Calculated properties

Q: What does r²SCAN give for a Zn atom (with a share of the trapped electrons; neighbours O at 1.94, 1.97 and 2.12 Å; nearest metal In at 2.64 Å; 4.17 Å from the defect) at interstitial H (charge -1; as a hydroxyl; nearest metals Zn at 2.2 Å, Zn at 2.4 Å, Zn at 2.5 Å, In at 2.7 Å and In at 2.7 Å) in amorphous indium zinc oxide with an atomic In:Zn ratio of 1:2 (remark: not checked against measurements; a learned potential made the glass; metals trap two of the electrons, and in HSE06 such forms are almost never as stable as charge +1; includes a lasting rearrangement of the glass; without the cell's charged background, about 0.2 eV higher per unit of positive charge; with the core hole its sign may differ)?
A: The initial-state Zn 1s binding-energy shift (relative to its element's mean in the defect-free film) is 1.01 eV and the initial-state Zn 1s binding-energy shift (relative to the same atom without the defect) is 1.06 eV.

Q: What does r²SCAN give for a Zn atom (bonded to 4 O; 3.49 Å from the defect) at interstitial H (charge +1; as a hydroxyl; nearest metals Zn at 2.4 Å, Zn at 2.6 Å, Zn at 3.1 Å, Ga at 3.1 Å and Zn at 3.1 Å) in amorphous gallium zinc oxide with an atomic Ga:Zn ratio of 1:5 (remark: not checked against measurements; a learned potential made the glass; without the cell's charged background, about 0.2 eV higher per unit of positive charge; with the core hole its sign may differ)?
A: The initial-state Zn 1s binding-energy shift (relative to its element's mean in the defect-free film) is 0.03 eV and the initial-state Zn 1s binding-energy shift (relative to the same atom without the defect) is 0.00 eV.